First-principles data

r2SCAN shifted to the HSE06 gap with spin–orbit coupling predicts that Cs2MgI3Br (space group Immm) has an optical absorption edge at 1 μm⁻¹ (direct transitions only) of 3.83 eV, a computed absorption onset energy minus bandgap of 0.08 eV, an optical absorption edge at 10 μm⁻¹ (direct transitions only) of 5.26 eV, an α_direct at λ = 589 nm of 0.00 per μm and an ideal solar cell efficiency for a 0.5 μm thick absorber with direct absorption only of 0.2 %.
r2SCAN+rVV10 predicts that NpHf2Se6 (space group C2/m, monoclinic) has a shortest Hf–Se bond length of 2.65 Å and a shortest Np–Se bond length of 2.81 Å.
DFT-HSE06 predicts that RaFeOsO6 (space group P312, trigonal) has a computed minimum direct energy gap of 1.31 eV.
DFT-r2SCAN predicts that RaSi6N8 (space group Imm2, orthorhombic) has an a-axis hole effective mass of 1.3 m_e, a hole effective mass along b of 1.7 m_e and a mh* (∥ c) of 4.7 m_e.
DFT-r2SCAN gives MgRhPdAl (space group F-43m, cubic) an ε1 at 633 nm of -5.3 and an imaginary dielectric function ε2(633 nm) of 13.
r2SCAN+rVV10 gives CsNdZnSe3 (space group Cmcm, orthorhombic) a shortest Zn–Se bond length of 2.43 Å, a shortest Nd–Se bond length of 2.93 Å and a shortest Cs–Se bond length of 3.61 Å.
DFT-r2SCAN gives HoMn2Ge2 (space group I4/mmm, tetragonal) a germanium 4p occupation number per atom of 3.3 and a centre of gravity of the occupied Ge 4p states with respect to the Fermi energy of -3.43 eV.
DFT-r2SCAN gives LaCo2B2C (space group I4/mmm) a magnitude of CQ(Co) of 49.3 MHz, a Co NQR frequency ν_NQR (highest line) of 10.6 MHz, an electric field gradient Vzz at B of -1.10 ×10²¹ V/m², a ηQ(B) of 0.00, a magnitude of CQ(B) of 1.08 MHz and a B NQR frequency ν_NQR (highest line) of 0.538 MHz.
r2SCAN+rVV10 predicts that CsAuBr6 (space group P-1) has a 11 component of the elastic stiffness tensor in Voigt notation of 14.7 GPa, a 12 component of the elastic stiffness tensor in Voigt notation of 8.0 GPa, a 13 component of the elastic stiffness tensor in Voigt notation of 14.2 GPa, a 22 component of the elastic stiffness tensor in Voigt notation of 21.4 GPa, a 23 component of the elastic stiffness tensor in Voigt notation of 9.5 GPa and a 33 component of the elastic stiffness tensor in Voigt notation of 25.6 GPa.
DFT-r2SCAN gives Rb4AgF5 (space group I4, tetragonal) a hull distance of 32 meV atom⁻¹, a cohesive energy of 3.53 eV atom⁻¹ and a ρ of 4.37 g/cm³.
r2SCAN+rVV10 gives PbCd2Br6 (space group C2/m) a cell volume per atom of 31.1 A^3/atom.
r2SCAN+rVV10 predicts that La2PdI2 (space group R-3m, rhombohedral) has a shortest La–Pd bond length of 2.99 Å and a shortest La–I bond length of 3.32 Å.